CeLa2N4Y (space group P2/m, monoclinic); r2SCAN; states at the Fermi level per eV per atom of its element (La 5d): 0.48; states at the Fermi level per eV per atom of its element (La 4f): 0.041; states at the Fermi level per eV per atom of its element (Ce 5d): 0.24; states at the Fermi level per eV per atom of its element (Ce 4f): 1.66; states at the Fermi level per eV per atom of its element (Y 4d): 0.23; states at the Fermi level per eV per atom of its element (N 2p): 0.034
In5Se (space group P4/mmm, tetragonal); r2SCAN; states at the Fermi level per eV per atom of its element (In 5s): 0.096; states at the Fermi level per eV per atom of its element (In 5p): 0.25; states at the Fermi level per eV per atom of its element (Se 4p): 0.16
InTi3Se6 (space group R-3); r2SCAN+rVV10; states at the Fermi level per eV per atom of its element (In 5s): 0.048; states at the Fermi level per eV per atom of its element (In 5p): 0.14; states at the Fermi level per eV per atom of its element (Ti 3d): 1.09; states at the Fermi level per eV per atom of its element (Se 4p): 0.090
B2Fe5Zr (space group Immm, orthorhombic); r2SCAN; states at the Fermi level per eV per atom of its element (Zr 4d): 0.37; states at the Fermi level per eV per atom of its element (Fe 3d): 0.32; states at the Fermi level per eV per atom of its element (B 2p): 0.13
Ga3Mn5 (space group Cmmm, orthorhombic); r2SCAN; states at the Fermi level per eV per atom of its element (Mn 3d): 0.65; states at the Fermi level per eV per atom of its element (Ga 4s): 0.030; states at the Fermi level per eV per atom of its element (Ga 4p): 0.27
AlHfZr2 (space group P4/mmm, tetragonal); r2SCAN; states at the Fermi level per eV per atom of its element (Hf 5d): 0.76; states at the Fermi level per eV per atom of its element (Zr 4d): 1.13; states at the Fermi level per eV per atom of its element (Al 3p): 0.38
Ga5In (space group P4/mmm, tetragonal); r2SCAN; states at the Fermi level per eV per atom of its element (In 5s): 0.13; states at the Fermi level per eV per atom of its element (In 5p): 0.22; states at the Fermi level per eV per atom of its element (Ga 4s): 0.12; states at the Fermi level per eV per atom of its element (Ga 4p): 0.25
L10 NiPt (space group P4/mmm, tetragonal); r2SCAN; states at the Fermi level per eV per atom of its element (Ni 3d): 1.30; states at the Fermi level per eV per atom of its element (Pt 5d): 0.51
CoSnTm (space group Pnma, orthorhombic); r2SCAN; states at the Fermi level per eV per atom of its element (Tm 5d): 0.54; states at the Fermi level per eV per atom of its element (Co 3d): 0.77; states at the Fermi level per eV per atom of its element (Sn 5s): 0.011; states at the Fermi level per eV per atom of its element (Sn 5p): 0.20
NiO4RhZn (space group Imma, orthorhombic); r2SCAN+U; states at the Fermi level per eV per atom of its element (Zn 3d): 0.038; states at the Fermi level per eV per atom of its element (Ni 3d): 0.14; states at the Fermi level per eV per atom of its element (Rh 4d): 1.31; states at the Fermi level per eV per atom of its element (O 2p): 0.25
Au2CMn4N (space group P-3m1, trigonal); r2SCAN; states at the Fermi level per eV per atom of its element (Mn 3d): 0.36; states at the Fermi level per eV per atom of its element (Au 5d): 0.069; states at the Fermi level per eV per atom of its element (C 2p): 0.13; states at the Fermi level per eV per atom of its element (N 2p): 0.29
BiSb2Sn (space group P4/mmm, tetragonal); r2SCAN+rVV10; states at the Fermi level per eV per atom of its element (Sn 5s): 0.18; states at the Fermi level per eV per atom of its element (Sn 5p): 0.30; states at the Fermi level per eV per atom of its element (Bi 6s): 0.048; states at the Fermi level per eV per atom of its element (Bi 6p): 0.39; states at the Fermi level per eV per atom of its element (Sb 5s): 0.040; states at the Fermi level per eV per atom of its element (Sb 5p): 0.51
D019 YAl3 (space group P63/mmc); r2SCAN; states at the Fermi level per eV per atom of its element (Y 4d): 0.54; states at the Fermi level per eV per atom of its element (Al 3p): 0.22
La8Bi5Sb (space group I-4); r2SCAN+rVV10; states at the Fermi level per eV per atom of its element (La 5d): 1.19; states at the Fermi level per eV per atom of its element (La 4f): 0.092; states at the Fermi level per eV per atom of its element (Bi 6s): 0.007; states at the Fermi level per eV per atom of its element (Bi 6p): 0.093; states at the Fermi level per eV per atom of its element (Sb 5s): 0.007; states at the Fermi level per eV per atom of its element (Sb 5p): 0.087
Co2CuNi3 (space group P4/mmm, tetragonal); r2SCAN; states at the Fermi level per eV per atom of its element (Co 3d): 0.93; states at the Fermi level per eV per atom of its element (Ni 3d): 0.57; states at the Fermi level per eV per atom of its element (Cu 3d): 0.16
Y5AgZn2 (space group I4/mcm); r2SCAN; states at the Fermi level per eV per atom of its element (Y 4d): 1.20; states at the Fermi level per eV per atom of its element (Ag 4d): 0.048; states at the Fermi level per eV per atom of its element (Zn 3d): 0.012
Fe5Si3 (space group I4/mcm, tetragonal); r2SCAN; states at the Fermi level per eV per atom of its element (Fe 3d): 0.51; states at the Fermi level per eV per atom of its element (Si 3p): 0.078
C2CoFeLa (space group I-4m2, tetragonal); r2SCAN; states at the Fermi level per eV per atom of its element (La 5d): 0.48; states at the Fermi level per eV per atom of its element (La 4f): 0.10; states at the Fermi level per eV per atom of its element (Fe 3d): 0.55; states at the Fermi level per eV per atom of its element (Co 3d): 0.37; states at the Fermi level per eV per atom of its element (C 2p): 0.14
O4PtRh (space group I41md, tetragonal); r2SCAN; states at the Fermi level per eV per atom of its element (Pt 5d): 0.34; states at the Fermi level per eV per atom of its element (Rh 4d): 0.68; states at the Fermi level per eV per atom of its element (O 2p): 0.28
ThAs2 (space group Pnma); r2SCAN; states at the Fermi level per eV per atom of its element (Th 6d): 0.055; states at the Fermi level per eV per atom of its element (Th 5f): 0.027; states at the Fermi level per eV per atom of its element (As 4s): 0.004; states at the Fermi level per eV per atom of its element (As 4p): 0.035
Ca2GaAl (space group Cmcm); r2SCAN; states at the Fermi level per eV per atom of its element (Ca 3d): 0.47; states at the Fermi level per eV per atom of its element (Ga 4s): 0.028; states at the Fermi level per eV per atom of its element (Ga 4p): 0.47; states at the Fermi level per eV per atom of its element (Al 3p): 0.43
Ca3PtZn3 (space group C2/m, monoclinic); r2SCAN; states at the Fermi level per eV per atom of its element (Ca 3d): 0.54; states at the Fermi level per eV per atom of its element (Pt 5d): 0.15; states at the Fermi level per eV per atom of its element (Zn 3d): 0.006
Ga4Pd4Pt5 (space group I4/m, tetragonal); r2SCAN; states at the Fermi level per eV per atom of its element (Pd 4d): 0.31; states at the Fermi level per eV per atom of its element (Pt 5d): 0.33; states at the Fermi level per eV per atom of its element (Ga 4s): 0.051; states at the Fermi level per eV per atom of its element (Ga 4p): 0.29
CoCuGe4La2 (space group Amm2, orthorhombic); r2SCAN; states at the Fermi level per eV per atom of its element (La 5d): 0.43; states at the Fermi level per eV per atom of its element (La 4f): 0.090; states at the Fermi level per eV per atom of its element (Co 3d): 0.90; states at the Fermi level per eV per atom of its element (Cu 3d): 0.11; states at the Fermi level per eV per atom of its element (Ge 4s): 0.037; states at the Fermi level per eV per atom of its element (Ge 4p): 0.24
BCaGa2Ru2 (space group P4/mmm, tetragonal); r2SCAN; states at the Fermi level per eV per atom of its element (Ca 3d): 0.22; states at the Fermi level per eV per atom of its element (Ru 4d): 0.47; states at the Fermi level per eV per atom of its element (Ga 4s): 0.025; states at the Fermi level per eV per atom of its element (Ga 4p): 0.28; states at the Fermi level per eV per atom of its element (B 2p): 0.13
IrSe2Te (space group P1, triclinic); r2SCAN; states at the Fermi level per eV per atom of its element (Ir 5d): 0.023; states at the Fermi level per eV per atom of its element (Te 5s): 0.001; states at the Fermi level per eV per atom of its element (Te 5p): 0.030; states at the Fermi level per eV per atom of its element (Se 4p): 0.030
Gd2MgGe2 (space group P4/mbm); r2SCAN; states at the Fermi level per eV per atom of its element (Gd 5d): 0.33; states at the Fermi level per eV per atom of its element (Gd 4f): 0.013; states at the Fermi level per eV per atom of its element (Ge 4s): 0.003; states at the Fermi level per eV per atom of its element (Ge 4p): 0.11
FrPbSn (space group P4/nmm, tetragonal); r2SCAN; states at the Fermi level per eV per atom of its element (Pb 6s): 0.084; states at the Fermi level per eV per atom of its element (Pb 6p): 0.25; states at the Fermi level per eV per atom of its element (Sn 5s): 0.012; states at the Fermi level per eV per atom of its element (Sn 5p): 0.28
LaBN (space group Cmcm); r2SCAN; states at the Fermi level per eV per atom of its element (La 5d): 0.32; states at the Fermi level per eV per atom of its element (La 4f): 0.080; states at the Fermi level per eV per atom of its element (B 2p): 0.23; states at the Fermi level per eV per atom of its element (N 2p): 0.14
Au2Nb3 (space group I4/mmm, tetragonal); r2SCAN; states at the Fermi level per eV per atom of its element (Nb 4d): 0.71; states at the Fermi level per eV per atom of its element (Au 5d): 0.14
Ag2Ga4Sr3 (space group C2/m, monoclinic); r2SCAN; states at the Fermi level per eV per atom of its element (Sr 4d): 0.41; states at the Fermi level per eV per atom of its element (Ag 4d): 0.061; states at the Fermi level per eV per atom of its element (Ga 4s): 0.028; states at the Fermi level per eV per atom of its element (Ga 4p): 0.60
In4IrRh2 (space group R-3m, rhombohedral); r2SCAN; states at the Fermi level per eV per atom of its element (Rh 4d): 0.64; states at the Fermi level per eV per atom of its element (Ir 5d): 0.63; states at the Fermi level per eV per atom of its element (In 5s): 0.040; states at the Fermi level per eV per atom of its element (In 5p): 0.25